Simulation summary

Ge₂SnTe₂Ti (P4mm), -1.2% uniaxial strain along [001] / rev-vdW-DF2 / electronic density of states near the Fermi level (within about 0.2 eV): 0.469 states/eV per atom / strain energy: 0.828 meV atom⁻¹ / uniaxial stress σ (positive in tension): -1.000 GPa
In₂Mg₆Pt (P6̄2m) / SCAN (remark: doubtful) / electronic density of states near the Fermi level (within about 0.2 eV): 0.314 states/eV per atom
GaMgRu (Pmmm), +2.4% biaxial strain in the (100) plane / r2SCAN / electronic density of states near the Fermi level (within about 0.2 eV): 0.665 states/eV per atom / average electron speed at the Fermi level: 4.260 10⁵ m/s / strain energy: 8.750 meV atom⁻¹ / average in-plane normal stress (+ tensile, − compressive): 2.765 GPa
Sc2SbBi (P63/mmc), +1% biaxial strain in the (0001) plane / LDA / electronic density of states near the Fermi level (within about 0.2 eV): 0.240 states/eV per atom / strain energy: 1.660 meV atom⁻¹ / average in-plane normal stress (+ tensile, − compressive): 1.022 GPa
orthorhombic nickel germanide, +2% uniaxial strain along [001], other dimensions held / HSEsol / electronic density of states near the Fermi level (within about 0.2 eV): 0.203 states/eV per atom / strain energy: 3.301 meV atom⁻¹ / uniaxial stress σ (positive in tension): 4.226 GPa
Ni5PTe2 (I4/mmm), on the lattice of Ni5AsTe2 / vdW-DF-cx / electronic density of states near the Fermi level (within about 0.2 eV): 0.704 states/eV per atom
AgCuZnGeTe4 (I-4), +1.5% biaxial strain in the (001) plane / LDA / electronic density of states near the Fermi level (within about 0.2 eV): 0.125 states/eV per atom
GeSi₃TaW (Cm) / SOGGA11 / electronic density of states near the Fermi level (within about 0.2 eV): 0.248 states/eV per atom